crystal; system; theory; remark; rise of the HfF4 (at 20.04 fs) [Å]; rise of the HfF4 (at 41.04 fs) [Å]; rise of the HfF4 (at 65.04 fs) [Å]; rise of the HfF4 (at 100.96 fs) [Å]; rise of the HfF4 (at 150.64 fs) [Å]; rise of the HfF4 (at 220.03 fs) [Å]
amorphous HfO₂ (6.7 OH per nm²) after substitution of F for OH at 6.7 per nm²; recoil ejection of HfF4 from the surface, one trajectory at a recoil energy of 11.78 eV, collective outward-normal kick to HfF₄ including bridging ligands, 2 Hf-O and 3 F-Hf surface bonds, Hf 1.90 Å below the highest atom, 1.19 nm² cell, 0 K; r2SCAN molecular dynamics; "may be off, as the trajectory didn't conserve energy well; a learned potential made the glass"; 0.57; 1.06; 1.52; 2.02; 2.51; 3.00